{"formula": "the transition state of the gas-phase reaction Si(CH3)3(N(CH3)2) + B(OH)(OSiH3)2 → Si(CH3)3(OB(OSiH3)2) + HN(CH3)2", "case": "singlet path; second reactant: a molecular model of boron's hydroxyl; surface modeled: silica", "xc": "ωB97X-D3(BJ)", "r_Si–N (breaking bond) [angstrom]": 1.89, "Mayer bond order of the breaking Si–N bond": 0.77, "r_H–O (breaking bond) [angstrom]": 1.55, "Mayer bond order of the breaking H–O bond": 0.13, "incipient Si–O bond distance [angstrom]": 2.46, "MBO(Si···O) for the bond being formed": 0.20}
{"formula": "the reaction MoO2Cl2(g) + 4 BH3(g) → Mo(s) + 2 BH2Cl(g) + 2 BH2OH(g) + H2(g)", "xc": "CCSD(T) with measured sublimation enthalpies", "heat of reaction at 298 K (ΔH) [eV]": -5.20}
{"formula": "wurtzite-structure ZnO with 12.5% cation-site occupancy by indium and 6.25% charge-compensating metal-site vacancies", "case": "fully relaxed, single Zn39In6O48 SQS", "xc": "r2SCAN+rVV10", "effective coordination number of zinc": 4.0, "average bond length of Zn [angstrom]": 1.969, "effective coordination number of indium": 4.2, "average bond length of In [angstrom]": 2.075, "effective coordination number of oxygen": 3.7, "average bond length of O [angstrom]": 1.980}
{"formula": "non-crystalline HfO2 with 6.7 surface OH groups per square nanometer", "case": "reaction O-H* + Ru(EtCp)(dmpd) → O-Ru(EtCp)* + Hdmpd (Ru(EtCp)(dmpd) = (2,4-dimethylpentadienyl)(ethylcyclopentadienyl)ruthenium), 1.19 nm² periodic slab, gas held at 10 Pa", "xc": "transition-state theory on HSE06-D3(BJ)//r2SCAN+rVV10", "remark": "not checked against measurements; one patch of a glass that a learned potential made", "Arrhenius activation energy for desorption of the gaseous product at 250 °C [eV]": 0.87, "log10(k_des/s⁻¹) of the gaseous product at 250 °C": 11.7}
{"formula": "dimer-reconstructed Si(100)-(2×1) surface with each dimer atom capped by one H", "case": "etch step (*O)(*Si)(*SiH)SiF + HF(g) + H2O(g) → (*O)(*Si)SiF2 + *SiH2 + H2O(g) (HF breaking the Si-Si dimer bond, with H2O as the proton's relay; O inserted in one of its back bonds), 1.18 nm² supercell", "xc": "rev-vdW-DF2//r2SCAN+rVV10", "remark": "r2SCAN+rVV10 missed its lab check on barriers", "activation barrier relative to the adsorbed state [eV]": 1.05, "ΔETS (relative to the separated reactants) [eV]": 0.21, "ETS − E_products(ads) [eV]": 2.15}
{"formula": "the gas-phase reaction GeH2(CO) → GeH2 + CO", "xc": "a collision-limit estimate on ωB97M(2)//PBE0-D3(BJ)", "remark": "not checked against measurements", "log10 of an upper bound on the high-pressure rate constant in s⁻¹ at 200 °C": 9.2, "log10 of an upper bound on the high-pressure rate constant in s⁻¹ at 300 °C": 10.5, "log10 of an upper bound on the high-pressure rate constant in s⁻¹ at 400 °C": 11.3}
{"formula": "aqueous-phase [Fe(C4H5NO4)(H2O)3]+", "case": "octahedral, sextet, ligand bound by 1 amine N and 2 carboxyl O; ligand, in any protonation state: iminodiacetate", "xc": "B3LYP-D4/C-PCM with 12 explicit outer waters", "average Fe–O bond distance for coordinated carboxy groups [angstrom]": 1.976, "mean Fe–N_amine distance [angstrom]": 2.211, "average Fe–O distance to the coordinated water molecules [angstrom]": 2.054, "number of solute–H···OH₂ hydrogen bonds to the outer waters": 6, "H-bond count with outer waters (solute as acceptor)": 3}
{"formula": "single Rh vacancy on Al-terminated RhAl(210) (CsCl type)", "case": "ideal surface with the energetically preferred termination", "xc": "PBEsol + transition-state theory with r2SCAN vibrations", "remark": "the same calculation in r2SCAN missed its lab check on pure metals' adatoms", "log10 D_defect (cm²/s) at 300 °C, ∥ [001]": -18.1, "log10(δD_s / cm³ s⁻¹) at 100 °C along [001], stoichiometric crystal": -47.7, "log10(δD_s / cm³ s⁻¹) at 300 °C along [001], stoichiometric crystal": -34.2, "log10(δD_s / cm³ s⁻¹) at 400 °C along [001], stoichiometric crystal": -30.4}
{"formula": "alpha-GeTe", "sg": "R3m", "case": "Zr on Ge's site", "xc": "HSE06", "remark": "not converged with the cell's size; a less sure level; a charge may not be stable; this method missed its lab check on levels", "zero-phonon line energy E_ZPL for capture of a hole by the defect with charge +1 [eV]": 0.44, "Franck-Condon shift dFC for capture of a hole by a center of charge +1 [eV]": 0.17, "luminescence band maximum for radiative capture of a hole by the defect with charge +1 [eV]": 0.27, "full width at half maximum of the emission band at room temperature for hole capture at charge +1 [eV]": 0.22}
{"formula": "isolated In⁰–Ba⁰ atom pair", "case": "lowest-energy state found, zero impact parameter, as a function of c.m. collision energy", "xc": "scalar-relativistic r2SCAN", "remark": "not checked against measurements", "distance of closest approach r0 at E = 1 eV [angstrom]": 2.411, "distance of closest approach r0 at E = 3 eV [angstrom]": 2.227, "distance of closest approach r0 at E = 10 eV [angstrom]": 1.922, "distance of closest approach r0 at E = 30 eV [angstrom]": 1.612, "distance of closest approach r0 at E = 100 eV [angstrom]": 1.273, "distance of closest approach r0 at E = 300 eV [angstrom]": 1.003}
{"formula": "SrRu2Ge2", "sg": "I4/mmm, No. 139", "xc": "r²SCAN", "a-axis length [angstrom]": 4.318, "c [angstrom]": 10.336}
{"formula": "hafnium silicate", "sg": "I41/amd, No. 141", "case": "silicon vacancy (V_{Si}), charge -2, spin 1, about C2 symmetry, nucleus: Hf with 8 O at 1.93 to 2.37 Å, 4.42 Å from the atom with the most spin, mean of 2 alike", "xc": "PBEsol on HSE06 geometries", "remark": "this charge is never the stable one; the isotropic part lacks core polarization", "isotropic hyperfine coupling constant of ¹⁷⁷Hf [MHz]": 6.81, "¹⁷⁷Hf dipolar HFC A_dip (A∥ = A_iso + 2A_dip) [MHz]": 0.99}
{"formula": "beta-Si3N4", "sg": "P63/m", "case": "Ge on Si's site next to a vacancy of N, charge -1, on the N site with 3 Si at 1.73 to 1.74 Å", "xc": "r²SCAN", "remark": "such values missed their lab check; the frozen core may make Si's shifts 10 to 20% too large", "Si 2p XPS binding energy shift from the pristine host (initial-state approximation, one atom 2.0 Å away from the defect center) [eV]": -0.26, "Si 2p XPS binding energy shift from the pristine host (initial-state approximation, one atom 2.3 Å away from the defect center) [eV]": -0.95, "Si 2p XPS binding energy shift from the pristine host (initial-state approximation, one atom 3.0 Å away from the defect center) [eV]": -0.67, "Si 2p XPS binding energy shift from the pristine host (initial-state approximation, one atom 3.2 Å away from the defect center) [eV]": -0.62, "Si 2p XPS binding energy shift from the pristine host (initial-state approximation, one atom 3.8 Å away from the defect center) [eV]": -0.85}
{"formula": "isolated K⁰–Hf⁰ atom pair", "case": "lowest-lying state found, measured from the free-atom dissociation limit", "xc": "scalar-relativistic ωB97M-V", "remark": "not checked against measurements; lacks spin-orbit coupling, which matters here", "interatomic potential energy U(r) at r = 2.8 Å [eV]": 0.299, "interatomic potential energy U(r) at r = 3 Å [eV]": 0.152}
{"formula": "4H-silicon carbide", "sg": "P63mc, No. 186", "case": "selenium at the carbon position (Se_{C}), 4H, C(h) site, neutral defects at 1×10²⁰ cm⁻³, directionally averaged", "xc": "PBEsol (partly with r2SCAN force constants) + T-matrix and Boltzmann transport", "remark": "the same calculation in r2SCAN missed its lab check; from a small supercell, whose images affect the defect strongly", "phonon thermal conductivity degradation (T = 300 K) [%]": 64, "defect-induced thermal resistivity at room temperature [m K/kW]": 4.1}
{"formula": "w-Zn0.67Mg0.33O containing uncompensated V_O at 4.17% of the O sites", "case": "fully relaxed, single Zn32Mg16O46 SQS", "xc": "r2SCAN+rVV10", "effective coordination number of zinc": 3.7, "average bond length of Zn [angstrom]": 1.974, "effective coordination number of magnesium": 4.0, "average bond length of Mg [angstrom]": 1.958, "effective coordination number of oxygen": 4.0, "average bond length of O [angstrom]": 1.968}